Computed values

Q: What does HSE06 hybrid DFT give for a gold-on-copper substitution (AuCu) in YNi3Cu2 (P6/mmm) (1 in 12)?
A: The electronic density of states near the Fermi level (within about 0.4 eV) is 0.411 states/eV per atom.

Q: What does MACE-MPA-0 (machine-learned potential) give for the (110) surface plane of Y2CuGa (P4/mmm) (12.1 Å film)?
A: The surface energy per unit area is 1.04 J/m2.

Q: What does vdW-DF3-opt1 give for LiCu3 (Pm-3m)?
A: The calculated bandgap is 0.00 eV.

Q: What does HSE03 give for the (001) surface plane of VSiO3 (C2/c) (7.4 Å film) (remark: not the ground state)?
A: The highest spin magnetic moment among all atomic sites is 2.330 Bohr magnetons.

Task: estimate the HSE06 hybrid DFT result for a neutral lanthanum-on-yttrium antisite (LaY) in La2YNi (Pnma) (32-atom cell).
Answer: calculated E_gap (HOMO-LUMO) 0.000 eV

Task: estimate the HSE06 hybrid DFT result for a manganese-on-iron substitution (MnFe) (next to 8 Fe) in Fe5Si3 (Im-3m) (10% Mn).
Answer: electronic density of states near the Fermi level (within about 0.4 eV) 0.172 states/eV per atom, near-E_F spin polarization 99.59 %, M_tot per cell 7 Bohr magnetons and highest spin magnetic moment among all atomic sites 3.376 Bohr magnetons

Q: What does optB86b-vdW give for a neutral vacancy on the silicon sublattice (VSi) (site 2 of 3) in Sr2Pt3AuSi4 (P-4m2) (40-atom cell, from the pure elements) (remark: doubtful: it includes the strain energy of another functional's geometry)?
A: The formation energy is 1.47 eV.

Q: What does HSE06 hybrid DFT give for a neutral titanium-on-chromium antisite (TiCr) in Ti2Cr2C3N (R-3m) (32-atom cell, from the pure elements) (remark: doubtful: it includes the strain energy of another functional's geometry)?
A: The formation energy is -4.00 eV.

Q: What does PET-OMat-S (machine-learned potential) give for a neutral vacancy on the selenium sublattice (VSe) (site 2 of 5) in Pb5SnSSe5 (P1) (36-atom cell, from the pure elements)?
A: The formation energy is 2.28 eV.

Task: estimate the r2SCAN+rVV10+SOC result for a tungsten-on-molybdenum substitution (WMo) in Zn3MoN4 (Pmn21) (1 in 4).
Answer: calculated widest DOS gap near the Fermi level E_F 2.486 eV and calculated E_gap (HOMO-LUMO) 2.486 eV

Q: What does DFT (PBEsol) give for K2CdGeSe4 (I-42m)?
A: The calculated bandgap is 1.62 eV.

Q: What does r2SCAN meta-GGA give for the (100) surface plane of HfPtPdCu (I-4m2) (4.0 Å film)?
A: The electronic density of states near the Fermi level (within about 0.2 eV) is 0.726 states/eV per atom.

Task: estimate the vdW-DF result for V3C (Pnma).
Answer: calculated bandgap 0.00 eV

Q: What does HSE06 hybrid DFT give for the (100) surface plane of In2AlPSb2 (I-4m2) (6.6 Å film)?
A: The calculated minimum vertical band gap is 1.225 eV.

Task: estimate the DFT-LDA result for a neutral vacancy on the magnesium sublattice (VMg) in MgSn2O3 (Pmmn) (24-atom cell, from the pure elements) (remark: doubtful: it includes the strain energy of another functional's geometry).
Answer: formation energy 4.77 eV

Q: What does HSE06 hybrid DFT give for Rb2TeBr4I2 (I4/m)?
A: The calculated minimum vertical band gap is 2.801 eV.

Task: estimate the DFT (PBEsol) result for Ti9Zn3CN2 (P-3m1).
Answer: enthalpy of formation -0.85 eV per atom

Q: What does r2SCAN+D3(BJ) give for TeP2O6F2 (P-3)?
A: The enthalpy of formation is -2.12 eV per atom.

Experiment gives Fe0.6Ni0.4 (alloy, Fm-3m) an ordered moment of 2.44 μB (polycrystal, for Fe, 298 K, disordered, neutron scattering).
Task: estimate the r2SCAN meta-GGA result for Fe3Ni2 (Pmna).
Answer: electronic density of states near the Fermi level (within about 0.2 eV) 0.648 states/eV per atom, near-E_F spin polarization -58.18 % and highest spin magnetic moment among all atomic sites 2.934 Bohr magnetons

Q: What does HSE06 hybrid DFT give for the (100) surface of Mg5S4Se (I4/mmm) (3.7 Å film)?
A: The electron affinity (EA) is 3.03 eV.

Q: What does r2SCAN meta-GGA give for neutral interstitial fluorine (F_i) in TlPdF3 (Pm-3m) (40-atom cell)?
A: The electronic density of states near the Fermi level (within about 0.4 eV) is 0.276 states/eV per atom.

Task: estimate the r2SCAN meta-GGA result for the (100) surface plane of SrPdMnGe2 (I-4m2) (6.4 Å film).
Answer: workfunction 3.59 eV

Task: estimate the r2SCAN meta-GGA result for neutral interstitial arsenic (As_i) in Al8P7As (Pm) (32-atom cell).
Answer: maximum host-atom displacement 0.834 Å

Task: estimate the r2SCAN meta-GGA result for CaPdAl2Ge (Fmm2).
Answer: bulk modulus B 87 GPa

Task: estimate the DFT (PBEsol) result for the (100) surface plane of ScHf2Zn9 (C2/m) (12.5 Å film).
Answer: surface energy per unit area 1.61 J/m2

Task: estimate the r2SCAN meta-GGA result for the (10-10) surface of Zr3IrGa5 (P-62m) (17.2 Å film).
Answer: electronic density of states near the Fermi level (within about 0.2 eV) 0.298 states/eV per atom

Task: estimate the r2SCAN+SOC result for a hafnium-on-yttrium substitution (HfY) (13-fold site) in Y6Co2Zn (Immm) (1 in 24).
Answer: electronic density of states near the Fermi level (within about 0.4 eV) 0.956 states/eV per atom

Task: estimate the HSE06 hybrid DFT result for neutral hydrogen in an interstitial position (H_i) in PtInF6 (P-1) (32-atom cell, from the pure elements) (remark: doubtful: it includes the strain energy of another functional's geometry).
Answer: formation energy -2.19 eV

Task: estimate the HSE03 result for the (100) surface plane of Ca2Ni2Zn (Immm) (8.2 Å film) (remark: doubtful: it includes the strain energy of another functional's geometry).
Answer: surface energy per unit area 0.92 J/m2

Task: estimate the r2SCAN meta-GGA result for the (001) surface of orthorhombic YFeO3 (Pnma) (5.1 Å film).
Answer: electronic density of states near the Fermi level (within about 0.2 eV) 0.293 states/eV per atom, near-E_F spin polarization -46.65 % and highest spin magnetic moment among all atomic sites 3.215 Bohr magnetons

Task: estimate the HSE06 hybrid DFT result for a (10-10) slab of TiV2 (about 13 Å thick).
Answer: calculated bandgap 0.00 eV

Task: estimate the DFT (PBEsol) result for RhPt3Cu12 (P4/mmm).
Answer: enthalpy of formation -0.08 eV per atom